Computed values

At the HISS level, ZrTiMoLi (space group F-43m) shows a density of states within about 0.2 eV of the Fermi level of 0.578 states/eV per atom and a mean Fermi velocity of 4.234 10⁵ m/s.
At the r2SCAN meta-GGA level, AlBNP (space group Pmm2) (under uniaxial strain of -1.2% in the [001] direction) shows a density of states within about 0.2 eV of the Fermi level of 0.148 states/eV per atom, a Drude plasma energy (mean over directions) of 5.679 eV, a resistivity times mean free path, ρλ (mean over directions) of 15.31 10⁻¹⁶ Ω m², an energy relative to the unstrained cell of 1.096 meV/atom, a uniaxial stress, positive in tension of -2.513 GPa and a mean Fermi velocity of 8.943 10⁵ m/s.
According to vdW-DF, Ti₂PtPdIn₂ (space group P-6m2) has a density of states within about 0.2 eV of the Fermi level of 0.838 states/eV per atom.
At the DFT-LDA level, Mg₄IrCu₃ (space group P4/mmm) shows a density of states within about 0.2 eV of the Fermi level of 0.386 states/eV per atom.
According to DFT (PBEsol), Ni₂Ge (space group P6₃/mmc) (biaxially strained by +2% in the (0001) plane, cell otherwise fixed) has a density of states within about 0.2 eV of the Fermi level of 0.634 states/eV per atom, an energy relative to the unstrained cell of 14.19 meV/atom and a mean in-plane stress, positive in tension of 9.387 GPa.
According to HISS, Sn₃CSi₂ (space group Imm2) has a density of states within about 0.2 eV of the Fermi level of 0.208 states/eV per atom.
At the optB88-vdW level, Mn₂CoSn (space group F-43m) (-1% equibiaxial strain in (111)) shows a density of states within about 0.2 eV of the Fermi level of 1.402 states/eV per atom and a mean Fermi velocity of 2.030 10⁵ m/s.
At the mBEEF level, ordered W₀.₇₅Mo₀.₂₅C (space group Cmm2) shows a density of states within about 0.2 eV of the Fermi level of 0.166 states/eV per atom.
At the WC level, LuPd2Si2 (space group I4/mmm) shows a density of states within about 0.2 eV of the Fermi level of 0.474 states/eV per atom.
At the optB88-vdW level, YGa (space group Cmcm) shows a density of states within about 0.2 eV of the Fermi level of 0.849 states/eV per atom.
According to DFT (PBEsol), Pt7Ga (space group Fm-3m) (on the lattice of Rh7Ga) (remark: doubtful) has a density of states within about 0.2 eV of the Fermi level of 0.956 states/eV per atom.
At the r2SCAN meta-GGA level, Sr2CaAu (space group P4mm) shows a density of states within about 0.2 eV of the Fermi level of 0.823 states/eV per atom, a Drude plasma energy (mean over directions) of 3.572 eV, a Drude plasma energy (in the basal plane) of 3.403 eV, a Drude plasma energy (along c) of 3.889 eV, a resistivity times mean free path, ρλ (mean over directions) of 22.32 10⁻¹⁶ Ω m² and a resistivity times mean free path, ρλ (in the basal plane) of 22.68 10⁻¹⁶ Ω m².
At the DFT (PBEsol) level, ordered Ta₂CSi₀.₅Ge₀.₅ (space group P-6m2) shows a density of states within about 0.2 eV of the Fermi level of 0.320 states/eV per atom, a shear modulus (Hill average) of 116.3 GPa, a Young's modulus (Hill average) of 298.8 GPa, an elastic constant C11 of 329.9 GPa, an elastic constant C12 of 153.0 GPa and an elastic constant C13 of 196.3 GPa.
According to r2SCAN+SOC, VCuAl2 (space group P4/mmm) has a density of states within about 0.2 eV of the Fermi level of 0.364 states/eV per atom and a mean Fermi velocity of 4.123 10⁵ m/s.
According to rVV10, ScGe₂SbSe₅ (space group P3m1) has a density of states within about 0.2 eV of the Fermi level of 0.206 states/eV per atom.
At the GAM level, NbNi₂Al₃ (space group P4/mmm) shows a density of states within about 0.2 eV of the Fermi level of 0.405 states/eV per atom, a shear modulus (Hill average) of 93.19 GPa, a Young's modulus (Hill average) of 233.1 GPa, an elastic constant C11 of 264.2 GPa, an elastic constant C12 of 84.60 GPa and an elastic constant C13 of 123.0 GPa.
According to r2SCAN+rVV10, RuSF (space group P3m1) has a density of states within about 0.2 eV of the Fermi level of 0.469 states/eV per atom, a mean Fermi velocity of 1.468 10⁵ m/s, a spin polarisation near the Fermi level of -48.06 % and a largest spin moment on one atom of 0.564 μB.
According to optPBE-vdW, Nb₂Ge₃ (space group I4/mmm) has a density of states within about 0.2 eV of the Fermi level of 0.549 states/eV per atom.
According to r2SCAN meta-GGA, YScZnAg (space group F-43m) has a density of states within about 0.2 eV of the Fermi level of 0.730 states/eV per atom, a mean Fermi velocity of 4.395 10⁵ m/s, a Drude plasma energy (mean over directions) of 4.677 eV and a resistivity times mean free path, ρλ (mean over directions) of 11.47 10⁻¹⁶ Ω m².
At the LDA+SOC level, Sn₂CGe (space group P6₃mc) (-3.6% equibiaxial strain in (10-10)) shows a density of states within about 0.2 eV of the Fermi level of 0.184 states/eV per atom.
At the DFT (PBEsol) level, Nb₂TaMo (space group Pmmm) shows a density of states within about 0.2 eV of the Fermi level of 1.109 states/eV per atom, a mean Fermi velocity of 5.522 10⁵ m/s, a shear modulus (Hill average) of 48.51 GPa, a Young's modulus (Hill average) of 135.3 GPa, a Poisson's ratio (Hill average) of 0.394 and a longitudinal speed of sound in a polycrystal of 4.938 km/s.
According to r2SCAN+SOC, MgAu3In2 (space group P-3m1) has a density of states within about 0.2 eV of the Fermi level of 0.294 states/eV per atom.
According to r2SCAN meta-GGA, V₂Mn (space group I4/mmm) (biaxially strained by -1.5% in the (110) plane, cell otherwise fixed) has a density of states within about 0.2 eV of the Fermi level of 0.451 states/eV per atom, a mean Fermi velocity of 5.358 10⁵ m/s, an energy relative to the unstrained cell of 9.174 meV/atom and a mean in-plane stress, positive in tension of -8.480 GPa.
At the LAK level, MgAlIn₂ (space group I-4m2) (-3% equibiaxial strain in (001)) shows a density of states within about 0.2 eV of the Fermi level of 0.372 states/eV per atom, a mean Fermi velocity of 13.90 10⁵ m/s and a mean in-plane stress, positive in tension of -1.192 GPa.
At the r2SCAN meta-GGA level, In3AsS2 (space group Immm) (on the lattice of Sc3AsS2) shows a density of states within about 0.2 eV of the Fermi level of 0.243 states/eV per atom.
According to TASK, Y3Fe2In (space group P4/mmm) has a density of states within about 0.2 eV of the Fermi level of 1.083 states/eV per atom, a spin polarisation near the Fermi level of -54.98 % and a largest spin moment on one atom of 2.748 μB.
At the BLYP level, NbRu₃RhAl₃ (space group Amm2) shows a density of states within about 0.2 eV of the Fermi level of 0.336 states/eV per atom.
According to r2SCAN+rVV10, SrLaPt₂Sb₂ (space group P-3m1) has a density of states within about 0.2 eV of the Fermi level of 0.342 states/eV per atom.
As measured, unstrained Cu (Fm-3m) has a plasma energy of 8.9 eV. According to r2SCAN+D3(BJ), fcc Cu (biaxially strained by +1.5% in the (110) plane, cell otherwise fixed) has a density of states within about 0.2 eV of the Fermi level of 0.286 states/eV per atom, a mean Fermi velocity of 11.39 10⁵ m/s, a Drude plasma energy (mean over directions) of 9.240 eV, a resistivity times mean free path, ρλ (mean over directions) of 6.598 10⁻¹⁶ Ω m², an energy relative to the unstrained cell of 6.276 meV/atom and a mean in-plane stress, positive in tension of 5.629 GPa.
According to AM05, Fe₂Co (space group I4/mmm) (12 GPa) has a density of states within about 0.2 eV of the Fermi level of 0.627 states/eV per atom, a mean Fermi velocity of 4.171 10⁵ m/s, a spin polarisation near the Fermi level of -36.68 % and a largest spin moment on one atom of 2.496 μB.
According to r2SCAN meta-GGA, HfTiSi (space group Fmmm) has a density of states within about 0.2 eV of the Fermi level of 0.421 states/eV per atom, a Drude plasma energy (mean over directions) of 3.151 eV and a resistivity times mean free path, ρλ (mean over directions) of 20.91 10⁻¹⁶ Ω m².
According to DFT-LDA, LaHfPd₂Ga₂ (space group P-3m1) has a density of states within about 0.2 eV of the Fermi level of 0.864 states/eV per atom.